DFT results

1. H/Si(111) (initially one H atop each surface Si) with 2.6 × 10¹⁴ cm⁻² of added HF, recoil ejection of H from the surface, H recoil perpendicular to and away from the surface, site 1.44 Å below the outermost atom, 1 H–Si surface bond, cell area 1.15 nm², 0 K: PBEsol on r2SCAN geometries (remark: the same calculation in r2SCAN missed its lab check on differences between elements' cohesive energies) ΔE for removal of neutral H to infinity (all atoms frozen) 3.65 eV
2. Cl-covered Si$_{0.5}$Ge$_{0.5}$(100)(2×1) (two Cl per dimer, one on each atom), recoil ejection of GeCl from the surface, kick 25° from the outward normal at a random open azimuth to the group GeCl as a whole, which has 2 Ge-Ge and 1 Ge-Si bonds to the surface and whose Ge lies 2.05 Å below the highest atom, 1.22 nm² cell at 0 K: PBEsol on r2SCAN geometries (remark: not checked against measurements) frozen-fragment dissociation energy for loss of neutral GeCl 5.00 eV
3. α-quartz SiO2(0001) with 9.7 geminal silanols per nm², then modified (OH replaced by F: 6.3 per nm²), recoil ejection of SiF2 from the surface, SiF$_{2}$ recoiling as a unit along the outward normal, bound to the surface by 2 Si–O bonds, its Si initially 1.28 Å below the uppermost atom, 1.44 nm² supercell at 0 K: HSE06 on r2SCAN geometries (remark: not checked against measurements) frozen-fragment dissociation energy for loss of neutral SiF$_{2}$ 10.23 eV
4. β-Si3N4(0001) with 6.0 NH2 and 6.0 NH per nm², then modified (added HCl: 2.7 per nm²), recoil ejection of NH4 from the surface, kick along the outward normal to the group NH4 as a whole, which has no covalent bonds to the surface and whose N lies 1.01 Å below the highest atom, 1.50 nm² cell at 0 K: r2SCAN meta-GGA (remark: not checked against measurements; it's an ion on the surface but leaves neutral, so this includes moving an electron) frozen-fragment dissociation energy for loss of neutral NH$_{4}$ 5.71 eV